Calculated properties

We ran LDA + Kubo-Greenwood on PBEsol geometries on antisite mixing between the sublattices of cubic CoSi2 in Fm-3m (chemical long-range order 0.50 (1 ordered, 0 random), started with aligned moments, no lattice vibrations, averaged over all directions, both spin channels combined as parallel resistors) (remark: not checked against measurements; spin mixing could raise it; the lattice partly rebuilt itself on relaxing; a cell changed shape, which a film might not allow; not fully relaxed) and found that its residual resistivity is 185 μΩ cm.

We ran r2SCAN+rVV10//rev-vdW-DF2 on the splitting of surface-bound MoF6 into adsorbed MoF5 and one fluorine adatom on the silicon-terminated (112) face of tetragonal MoSi2 precovered with 6.5 chlorine atoms per square nanometer (A = 1.24 nm²) (remark: the same calculation in rev-vdW-DF2 missed its lab check on clean surfaces' barriers; the surface itself rearranges; the layer rearranges into a higher form than its reference, and a lower one may exist; may include a further rebuilding of the surface; any barrier to entering the layer is left out) and found that its energy of the transition state relative to the gas-phase reactant is -1.25 eV.

When an O atom (bonded to 2 In, 1 Ga and 1 Zn at 1.86 to 2.45 Å) in amorphous In-Ga-Zn oxide (In:Ga:Zn = 2:3:1) (defect-free, quenched sample 8) is calculated with HSE06 on r2SCAN geometries (remark: such values missed their lab check; a learned potential made the glass), the quadrupole coupling C_Q of ¹⁷O is -1.29 MHz.

When an added Ag atom in a-SiCN:H (H content 39 at.%) (mean over the most stable site of each cell) is calculated with PBEsol on r2SCAN geometries (remark: not checked against measurements; the glass is a bond-switching model), the transition level above valence band (+1/-1) is 1.69 eV.

We ran HISS + one-dimensional multiphonon theory with HSE06 coupling on antisite P on the Ga sublattice (P_{Ga}) in zinc blende GaP in F-43m (N↑ − N↓ equivalent to 0 μB at q = +2 and 1 μB at q = +1) (remark: such values missed their lab check badly, and real capture can be far faster) and found that its direct multiphonon capture cross-section at 300 K (hole capture at charge +1) is 8.2e-19 cm².

We ran r2SCAN on r2SCAN+rVV10 geometries on a C atom (in C2H5O2; bonded to 3 H and C) of reacted acetic acid (turned into C2H5O2 (with H from the slab, on Si)) on α-cristobalite SiO2(101) with 4.9 Si-H per nm² (coverage 0.61 per nm²) (remark: other products may be lower) and found that its Bader charge of C (ground state) is -0.04 e, its Bader charge of C (with the core hole, counting its charge) is -1.10 e and its adsorbate's gain of Bader electrons with the core hole (which overstates the charge transfer) is 0.08.

We ran r2SCAN on Mn diffusion via vacancies in cubic RhAl in Pm-3m (substitutional on the Al site, paired with V_Al) (remark: not checked against measurements) and found that its solute-vacancy binding energy (positive if they attract) is -0.08 eV.

When a W–Al defect pair (W_{Hf}–Al_{Zr}) in ordered Hf0.5Zr0.5O2 in Pc (polar orthorhombic phase, Hf and Zr in alternate (001) planes, charge 0, spin 1/2, about C1 symmetry, nucleus: W with 7 O at 1.91 to 2.25 Å, part of the defect and with the most spin) is calculated with r2SCAN on HSE06 geometries, the net spin on the atom (in its Voronoi cell) is 0.731 electrons.

We ran DD-r2SCAN on Tc on Zr's site in monoclinic ZrO2 in P21/c (net spin 1 μB at charge +2 and 2 μB at charge +1) (remark: the host also self-traps holes; such values missed their lab check) and found that its vertical emission energy if radiative (hole capture at charge +1) is 0.43 eV and its vertical photoionization energy (hole release from charge +2) is 2.43 eV.

When an isolated Ti adatom on F-passivated Si(111) with one F per top-layer Si atom is calculated with r2SCAN+rVV10 (remark: this method missed its lab check on metal adatoms; may depend on the cell and k-mesh; an idealized termination; one such structure, met by chance), the adsorption energy from the free atom, once it has entered or rearranged the surface is -3.943 eV.

We ran r2SCAN on N on O's site in hexagonal La2O3 in P-3m1 (net spin 0 μB at charge +7 and 1 μB at charge +6, in a metastable form at charge +6) (remark: it has rearranged away from the named sites; one charge is never the lowest (negative U); an unsure charge correction; the carrier changes its orbital on the way; the host also self-traps holes; such barriers missed their lab check, and real ones can be far lower) and found that its classical capture barrier from the configuration-coordinate curves (hole capture at charge +6) is 1.13 eV and its Marcus capture barrier (hole capture at charge +6) is 0.90 eV.

When an In atom (with a share of the trapped electrons; neighbours O at 2.09, 2.17, 2.17, 2.23 and 2.35 Å; nearest metal Ga at 2.73 Å; 4.86 Å from the defect) at interstitial H (charge -1; as a hydroxyl; nearest metals Ga at 2.4 Å, Ga at 2.5 Å, Ga at 2.5 Å, In at 2.9 Å and Ga at 3.2 Å) in non-crystalline In-Ga oxide of metal composition In:Ga = 1:2 is calculated with r2SCAN (remark: not checked against measurements; a learned potential made the glass; metals trap two of the electrons, and in HSE06 such forms are almost never as stable as charge +1; without the cell's charged background, about 0.2 eV higher per unit of positive charge; with the core hole its sign may differ), the initial-state In 1s binding-energy shift (relative to its element's mean in the defect-free film) is -0.27 eV and the initial-state In 1s binding-energy shift (relative to the same atom without the defect) is -0.07 eV.

We ran HSE06 ΔSCF on a Si atom (bonded to 4 O at 1.60 to 1.64 Å; 6.0 Å from the defect's centre; 3.5 Å into the amorphous SiO2 from the interface) at interstitial H (charge +1; 0.1 Å into the amorphous SiO2 from the interface) in a stack of nitrided SiO2 on 4H-SiC(11-20) (remark: atoms' shifts narrowly missed their lab check; one small model of the interface; the frozen core made Si's shifts 12% too large in test molecules) and found that its core-level Si 2p binding-energy shift (relative to the same atom without the defect) is 0.37 eV.

When a C atom (in C3H9Si; bonded to 3 H and Si; C-Si 1.88 Å) of the adsorbed product of the step SiMe3(NMe2) → SiMe3* + NMe2* on bare (111) surface of cubic bixbyite In2O3 (θ = 0.56 nm⁻²) is calculated with r2SCAN ΔSCF on r2SCAN+rVV10 geometries (remark: not checked against measurements; the product may have lower forms), the core-level C 1s binding-energy shift (relative to C bonded to 3 H and Si in gaseous SiMe3(NMe2)) is -0.12 eV.

We ran PBEsol on HSE06 geometries on a Ta–C defect pair (Ta_{Hf}–C_{O}) in monoclinic HfO2 in P21/c (0 charge state, spin-1/2, at the O site with 4 Hf neighbors at an average distance of 2.20 Å, near-C1 symmetry) (remark: this charge is never the stable one) and found that its net spin on all the C atoms is 0.63 electrons, its net spin on all the Hf atoms is 0.11 electrons, its net spin on all the O atoms is 0.26 electrons and its net spin on all the Ta atoms is 0.00 electrons.

We ran transition-state theory on r2SCAN+rVV10 with PBEsol's prefactor on an O adatom on W(211) (remark: this method missed its lab check on barriers; the program warned about an electronic state; the slab's magnetism may be an artefact) and found that its rate per path of hopping in the second easiest direction (25 °C) is 1.2e-16 s⁻¹, its rate per path of hopping in the second easiest direction (100 °C) is 7.2e-11 s⁻¹, its rate per path of hopping in the second easiest direction (250 °C) is 0.00028 s⁻¹ and its rate per path of hopping in the second easiest direction (400 °C) is 1.3 s⁻¹.